DFT results

| compound | symmetry | theory | remark | surface energy per unit area [J/m2] |
|---|---|---|---|---|
| (11-2) Ga2 La13 surface | P-1, triclinic | DFT (r2SCAN) | - | 0.70 |
| (0001) As2 Te1 surface | P-3m1, trigonal | r2SCAN+D4 | - | 0.19 |
| (10-14) Ge4 Se3 Te1 surface | R3m, rhombohedral | r2SCAN+rVV10 | - | 0.33 |
| (11-22) Al3 Re1 Th2 surface | P63/mmc, hexagonal | r2SCAN+rVV10 | - | 1.78 |
| (001) β-Mo2N surface | - | r2SCAN+rVV10 | - | 2.32 |
| (0001) Bi4 Sb2 Te3 surface | P-3m1, trigonal | r2SCAN+rVV10 | - | 0.16 |
| (12-30) β-Ge3N4 surface | - | DFT (r2SCAN) | - | 2.02 |
| (111) higher manganese silicide Mn4Si7 surface | - | DFT (r2SCAN) | may be polar | 1.89 |